{"compound": "TaSe2", "system": "yttrium substituting for tantalum (Y_Ta) in a sheet, dopant: Y, 25%", "method": "optB88-vdW", "remark": "doubtful: the average over energy may be far from the value at the Fermi level itself, and can even change the other way", "density of states within about 0.4 eV of the Fermi level [states/eV per atom]": 0.447}
{"compound": "HfZr3N4", "space_group": "P-6m2", "system": "carbon substituting for nitrogen (C_N) (next to 3 Hf and 3 Zr), 1 of 16 replaced", "method": "r²SCAN", "density of states within about 0.4 eV of the Fermi level [states/eV per atom]": 0.252}
{"compound": "ZrWAlC", "space_group": "P-6m2", "method": "r²SCAN", "density of states within about 0.4 eV of the Fermi level [states/eV per atom]": 0.487}
{"compound": "Fe3C", "space_group": "Pnma", "system": "boron substituting for carbon (B_C), dopant: B, 25%", "method": "optB88-vdW", "density of states within about 0.4 eV of the Fermi level [states/eV per atom]": 0.959, "spin polarisation near the Fermi level [%]": -5.71, "net spin moment of the cell [μB]": 20.11, "largest spin moment on one atom [μB]": 1.973}